First-principles data

TiHf5 [No. 189] | r²SCAN | interband ε2 at 3 eV 19 | interband ε2 at 5 eV 7.1
Zn2Cu2MgLa [No. 164] | r²SCAN | interband ε2 at 3 eV 11 | interband ε2 at 5 eV 6.9
Pt5Pa [No. 216] | r²SCAN | interband ε2 at 0.5 eV 54 | interband ε2 at 0.75 eV 36 | interband ε2 at 1 eV 53 | interband ε2 at 1.25 eV 54 | interband ε2 at 1.5 eV 47 | interband ε2 at 2 eV 37
Cu4Sc2CaSi4 [No. 71] | r²SCAN | interband ε2 at 0.5 eV 25 | interband ε2 at 0.75 eV 19 | interband ε2 at 1 eV 15 | interband ε2 at 1.25 eV 14 | interband ε2 at 1.5 eV 16 | interband ε2 at 2 eV 18
Sn3Mg2 [No. 74] | r²SCAN | interband ε2 at 3 eV 10 | interband ε2 at 5 eV 3.2
Sm-type Dy | r²SCAN | interband ε2 at 0.5 eV 50 | interband ε2 at 0.75 eV 32 | interband ε2 at 1 eV 29 | interband ε2 at 1.25 eV 28 | interband ε2 at 1.5 eV 26 | interband ε2 at 2 eV 19
LaRhPdSn [P-6m2] | r²SCAN | interband ε2 at 0.5 eV 82 | interband ε2 at 0.75 eV 24 | interband ε2 at 1 eV 15 | interband ε2 at 1.25 eV 12 | interband ε2 at 1.5 eV 11 | interband ε2 at 2 eV 14
GaRh2Mg2Sc5 [No. 127] | r²SCAN | interband ε2 at 0.5 eV 81 | interband ε2 at 0.75 eV 55 | interband ε2 at 1 eV 30 | interband ε2 at 1.25 eV 21 | interband ε2 at 1.5 eV 17 | interband ε2 at 2 eV 15
Zn15Mg2Y2 [No. 166] | r²SCAN | interband ε2 at 0.5 eV 101 | interband ε2 at 0.75 eV 59 | interband ε2 at 1 eV 40 | interband ε2 at 1.25 eV 38 | interband ε2 at 1.5 eV 33 | interband ε2 at 2 eV 33
Ca2Ni3CuGa4 [P-4m2] | r²SCAN | interband ε2 at 0.5 eV 103 | interband ε2 at 0.75 eV 63 | interband ε2 at 1 eV 35 | interband ε2 at 1.25 eV 22 | interband ε2 at 1.5 eV 16 | interband ε2 at 2 eV 14
AuRhSc2 [No. 123] | r²SCAN | interband ε2 at 3 eV 6.9 | interband ε2 at 5 eV 8.6
Au8Ir [No. 139] | r²SCAN | interband ε2 at 3 eV 9.7 | interband ε2 at 5 eV 5.2
Rh2LaAsP [No. 129] | r²SCAN | interband ε2 at 0.5 eV 47 | interband ε2 at 0.75 eV 34 | interband ε2 at 1 eV 23 | interband ε2 at 1.25 eV 19 | interband ε2 at 1.5 eV 21 | interband ε2 at 2 eV 15
CeCm4N5 [No. 166] | r²SCAN | interband ε2 at 0.5 eV 16 | interband ε2 at 0.75 eV 8.9 | interband ε2 at 1 eV 7.5 | interband ε2 at 1.25 eV 8.8 | interband ε2 at 1.5 eV 8.9 | interband ε2 at 2 eV 7.7
Au2Sc5Si2 [No. 64] | r²SCAN | interband ε2 at 3 eV 11 | interband ε2 at 5 eV 8.0
Al2Au4Cu [No. 166] | r²SCAN | interband ε2 at 0.5 eV 99 | interband ε2 at 0.75 eV 104 | interband ε2 at 1 eV 56 | interband ε2 at 1.25 eV 27 | interband ε2 at 1.5 eV 14 | interband ε2 at 2 eV 8.2